First-principles data

Within r2SCAN, monoclinic Ta2ZrPtSe8 (C2) (remark: doubtful: it includes the strain energy of another functional's geometry) is found to have an enthalpy of mixing ΔH_mix from the C2/c end members TaPtSe4 and TaZrSe4 of 40.92 meV atom⁻¹.